Computed values

The neutral point defect In_Sb (next to 4 In) in Ga3In3As2Sb4 in Cm (36-atom supercell, referenced to the pure elements) was studied in optPBE-vdW (remark: doubtful: it includes the strain energy of another functional's geometry), where its E_form equals 1.10 eV.
A (110)-oriented surface of Mo4W2Ta in I4mm (slab thickness = 6.7 Å) was studied in HSE, where its vacuum work function equals 4.80 eV.
Within SevenNet-l3i5+D3(BJ) (machine-learned potential), Nb2Sr2BaO8 in R3m is found to have a formation energy per atom of -2.86 eV atom⁻¹.
A neutral Nb vacancy (site 2 of 5) in Nb14VSn in P4/mmm (32-atom cell, from the pure elements) was studied in HSE (remark: doubtful: it includes the strain energy of another functional's geometry), where its E_form equals 2.44 eV.
Within GGA-PBEsol, a neutral Cr vacancy (14-fold site) in Mo4Cr5 in I4/mmm (27-atom cell, Mo-rich) is found to have an E_form of 2.63 eV.
Fe3PtNi2 in P4/mmm was studied in HSEsol, where its calculated band-gap energy equals 0.00 eV.
A (100)-oriented surface of Tb2B2C3 in Cmmm (slab thickness = 5.0 Å) was studied in PET-OMat-S (machine-learned potential), where its surface formation energy equals 1.28 J m⁻².
A sheet of Na2PdCl6 was studied in HSEsol, where its ionization potential equals 8.85 eV.